According to HSE06 hybrid DFT, thallium vanadium chloride (TlV2Cl8) (P-1) has a calculated band gap of 0.15 eV.

At the r2SCAN meta-GGA level, AlB2BiO6 (R-3) shows a calculated band gap of 4.77 eV.

At the DD-RSH-CAM with spin-orbit coupling level, copper cadmium indium sulfide (CuCd2InS4) (I-42m) shows a calculated band gap of 2.06 eV.

According to an optimally tuned hybrid with spin-orbit coupling, CaAuO2 (C2/m) has a calculated band gap of 2.69 eV.

At the HSE06 hybrid DFT level, AgCuGeHgTe4 (I-4) shows a calculated band gap of 0.49 eV.

According to an optimally tuned hybrid with spin-orbit coupling, GaLiO6Si2 clinopyroxene (C2/c) has a calculated band gap of 8.33 eV.

According to r2SCAN meta-GGA, Sc2MgIr3 intermetallic (P-3m1) has a calculated band gap of 0.00 eV.

According to r2SCANh, Cu2SnSeS2 (Cc) has a calculated band gap of 0.52 eV.

According to HSE06 hybrid DFT, lutetium tungsten oxide (Lu2WO6) (P2/c) has a calculated band gap of 4.81 eV.

At the r2SCAN meta-GGA level, B2CCe (R-3m) shows a calculated band gap of 0.00 eV.

At the evGW0 level, In5As3S3 (Pmm2) shows a calculated band gap of 1.23 eV.

According to r2SCAN0, cadmium beryllium telluride (Cd3BeTe4) (I-42m) has a calculated band gap of 2.96 eV.

At the HSE06 hybrid DFT level, Ag2GeSTe2 (Cmc21) shows a calculated band gap of 0.67 eV.

According to GW (G₀W₀@r2SCAN), chromatite (calcium chromate(VI)) has a calculated band gap of 4.94 eV.

According to r2SCAN meta-GGA, chromium iron silicide (CrFeSi2) (P21) has a calculated band gap of 0.00 eV.

According to r2SCAN meta-GGA, Sc3Pd4 intermetallic (R-3) has a calculated band gap of 0.00 eV.